Computed values

Crystal	System	Method	Remark	H–C distance between the reacting atoms in the transition state [Å]	Ir–O distance between the reacting atoms in the transition state [Å]	O–H distance between the reacting atoms in the transition state [Å]	d(Ir–C)_TS, shortest of 5 reacting pairs [Å]	Largest of 5 reacting Ir–C interatomic distances at the saddle point [Å]
methylated amorphous SiO2 (a model of SiOCH), with 2.8 Si-CH3 and 1.4 OH per nm²	reaction O-H* + Ir(MeCp)(chd) → O-Ir(chd)* + MeCpH (Ir(MeCp)(chd) = (1,3-cyclohexadiene)(methylcyclopentadienyl)iridium) at a full inhibitor layer of (dimethylamino)trimethylsilane (bound by SiMe3(NMe2) + H* → SiC3H9* + C2H7N; 0.7 per nm²), 1.45 nm² cell	r2SCAN+rVV10	one patch of a glass that a learned potential made; the slab may have a lower form	1.39	2.08	1.22	2.22	3.35